crystal; case; method; remark; result
bare (0001) surface of α-Al₂O₃; ordered monolayer of the thiol C8H18S (R-SH → RS* + H*, R = octyl, H* on a surface anion), molecular coverage 5.11 nm⁻², 1 per periodic cell; optB88-vdW on rev-vdW-DF2 geometries; not checked against measurements; reaction energy per molecule relative to the uncoated surface and gas-phase molecules (negative = favorable) -2.36 eV
bare Cu₂O(111) surface; ordered monolayer of the phosphonic acid C12H24F3O3P (R-PO(OH)2 → RPO3H* + H*, R = 12,12,12-trifluorododecyl, H* on a surface anion), molecular coverage 2.15 nm⁻², 2 per periodic cell; rev-vdW-DF2; "not checked against measurements; a non-stoichiometric surface may be more stable; a proton has passed between the heads, so the equation gives their average form; includes a rearrangement of the surface"; "reaction energy per molecule relative to the uncoated surface and gas-phase molecules (negative = favorable) -3.15 eV; reaction energy per unit area relative to the uncoated surface and gas-phase molecules (negative = favorable) -6.8 eV/nm²"
bare monoclinic ZrO2(-111); ordered monolayer of the phosphonic acid C4H11O3P (R-PO(OH)2 → RPO3H* + H*, R = butyl, H* on a surface anion), 4.51 molecules per nm², 2 per cell; BEEF-vdW on rev-vdW-DF2 geometries; "not checked against measurements; a proton has passed between the heads, so the equation gives their average form"; reaction energy per molecule relative to the uncoated surface and gas-phase molecules (negative = favorable) -2.19 eV
pristine (111) facet of Pt; ordered monolayer of the thiol C8H18S (R-SH → RS* + ½ H2, R = octyl), molecular coverage 4.28 nm⁻², 2 per periodic cell; BEEF-vdW on rev-vdW-DF2 geometries; not checked against measurements; "reaction energy per molecule relative to the uncoated surface and gas-phase molecules (negative = favorable) -1.55 eV; bare-substrate work function 5.92 eV"
α-cristobalite SiO₂(101) surface with 4.9 single silanol groups per nm²; ordered monolayer of the aminosilane C8H21NSi (O-H* + R-SiMe2(NMe2) → O-SiMe2R* + HNMe2, R = butyl), molecular coverage 2.45 nm⁻², 2 per periodic cell; r²SCAN+rVV10 on rev-vdW-DF2 geometries; not checked against measurements; reaction energy per molecule relative to the uncoated surface and gas-phase molecules (negative = favorable) -1.11 eV
pristine (001) facet of monoclinic-phase WO₃; ordered monolayer of the thiol C2H6S (R-SH → RS* + H*, R = ethyl, H* on a surface anion), molecular coverage 3.69 nm⁻², 2 per periodic cell; BEEF-vdW on rev-vdW-DF2 geometries; "not checked against measurements; protons moved, so the layer isn't quite the equation's product"; reaction energy per molecule relative to the uncoated surface and gas-phase molecules (negative = favorable) -0.68 eV
pristine (0001) facet of Ru; ordered monolayer of the phosphonic acid C12H27O3P (R-PO(OH)2 → RPO3* + H2, R = dodecyl), molecular coverage 3.17 nm⁻², 1 per periodic cell; r²SCAN+rVV10 on rev-vdW-DF2 geometries; not checked against measurements; "reaction energy per molecule relative to the uncoated surface and gas-phase molecules (negative = favorable) -3.01 eV; bare-substrate work function 5.17 eV"
bare W(110); ordered monolayer of the alkyne C6H10 (R-C≡CH → RCC* + ½ H2, R = butyl), 4.72 molecules per nm², 1 per cell; r²SCAN+rVV10 on rev-vdW-DF2 geometries; not checked against measurements; "reaction energy per molecule relative to the uncoated surface and gas-phase molecules (negative = favorable) -4.24 eV; bare-substrate work function 5.02 eV"